Simulation summary

Li2Sc2PaSe6 (C2/m) by r2SCAN shifted to the HSE06 gap → RI (λ = 589 nm, ⊥ ab plane) 2.39, index of refraction along a at a wavelength of 589 nm 2.54, index of refraction along b at a wavelength of 589 nm 2.55